Crystal  Space group  Functional  Result
C13H10BrNO2  P-1  r2SCAN+rVV10  theoretical least direct gap 2.34 eV
zinc selenate  Pmn2_1  r2SCAN + spin-orbit coupling  valence spin splitting 0.00 meV; conduction spin splitting 0.00 meV
Sc4CON2  I4/mmm  r²SCAN  bulk over shear modulus 1.25; longitudinal sound speed 9.78 km/s; transverse sound speed 6.08 km/s; mean sound speed 6.70 km/s; Debye temperature 881 K; minimum lattice thermal conductivity 2.4 W/(m K)
SrCaLa2Ni  P4/mmm  r²SCAN  interband ε2 (3 eV) 8.4; interband ε2 (5 eV) 2.6
Mn2FeAl  P4mm  r²SCAN  permittivity at 633 nm (ε1) -1.4; permittivity at 633 nm (ε2) 23
CoIr5  P-62m  r²SCAN  mean Bader charge (Co) 0.58 e; mean Bader charge (Ir) -0.12 e
barium pyrosulfate  P-1  r²SCAN  electron density of states mass 0.66 m_e; effective density of conduction states at 300 K 1.4e+19 per cm³; distance to the next conduction band 0.68 eV; hole mass 4.3 m_e; hole density of states mass 8.3 m_e; effective density of valence states at 300 K 6e+20 per cm³
quasi-skutterudite Sr3Rh4Sn13  Pm-3n  r²SCAN  electrons per atom (filled shells, Rh 4d) 8.5; band centre from the Fermi level (filled shells, Rh 4d) -2.72 eV; electrons per atom (filled shells, Sn 5s) 1.6; band centre from the Fermi level (filled shells, Sn 5s) -7.19 eV; electrons per atom (filled shells, Sn 5p) 2.6; band centre from the Fermi level (filled shells, Sn 5p) -2.97 eV